r2SCAN predicts that silicon incorporated on the carbon sublattice (Si_C) (site 2 of 3) in hafnium titanium molybdenum carbide HfTi3Mo4C8 (P-1) (1 out of 24) has a substitutional energy of 2.96 eV. PBEsol predicts that germanium incorporated on the arsenic sublattice (Ge_As) in lanthanum platinum arsenide LaPtAs (P6_3/mmc) (1 out of 12) has a substitutional energy of 0.57 eV. LDA predicts that cadmium incorporated on the indium sublattice (Cd_In) (site 2 of 6) in In6Se5S (P3m1) (1 out of 18) (remark: doubtful: it includes the strain energy of another functional's geometry) has a substitutional energy of 0.86 eV. r2SCAN gives bismuth incorporated on the antimony sublattice (Bi_Sb) in In3Ga3As5Sb (Pmm2) (1 out of 4) a substitutional energy of 0.52 eV. SOGGA gives arsenic incorporated on the sulfur sublattice (As_S) in Pb4SnSSe4 (R3m) (1 out of 4) (remark: doubtful: it includes the strain energy of another functional's geometry) a substitutional energy of 1.17 eV. HSE06 gives copper incorporated on the platinum sublattice (Cu_Pt) (10-fold site) in molybdenum platinum silicide MoPt2Si3 (Pmc2_1) (1 out of 8) a substitutional energy of 1.91 eV. PET-MAD-S 1.6 (machine-learned potential) gives Se substituting for Po in Cd2SPo (I-42d) (1 in 8) a substitutional energy of -0.80 eV. r2SCAN+SOC predicts that niobium incorporated on the titanium sublattice (Nb_Ti) (10-fold site) in titanium platinum nickel silicide Ti2PtNiSi2 (R3m) (1 out of 8) (remark: doubtful: it includes the strain energy of another functional's geometry) has a substitutional energy of 1.29 eV.